{"formula": "monoclinic CaRuCl6", "sg": "C2/m", "xc": "r²SCAN+rVV10", "effective mass of holes in the c direction [mₑ]": 2.0, "m*_h,b [mₑ]": 28, "m_h* normal to the bc plane [mₑ]": 38}